DFT results

r²SCAN+rVV10 gives a free-standing (110) film of 8 cation layers cut from polar orthorhombic (Pca21) HfO2 (polar axis c, with 1 × (O added as a peroxide) on each face per 36 Å² cell) (remark: not checked against measurements) a change from the bulk in the spacing between cation layers 1 and 2 (counted from the face with the higher vacuum level) of -0.7 %, a change from the bulk in the spacing between cation layers 2 and 3 (counted from the face with the higher vacuum level) of -0.2 %, a change from the bulk in the spacing between cation layers 3 and 4 (counted from the face with the higher vacuum level) of 1.7 %, a change from the bulk in the spacing between cation layers 4 and 5 (counted from the face with the higher vacuum level) of -0.2 %, a change from the bulk in the spacing between cation layers 5 and 6 (counted from the face with the higher vacuum level) of -1.3 % and a change from the bulk in the spacing between cation layers 6 and 7 (counted from the face with the higher vacuum level) of 4.7 %.